First-principles data

As measured, unstrained ZnGa2Se4 (defect chalcopyrite, I-4) has a band gap of 2.2 eV (298 K, approximate). When tetragonal ZnGa₂Se₄ (zinc gallium selenide) (No. 82) (lattice fixed to that of ZnGa₂S₄) is calculated with HSE06@PBE, the theoretical band gap is 2.67 eV.
We ran PBEsol on trigonal CdBeSSe (No. 156) and found that its theoretical band gap is 1.01 eV.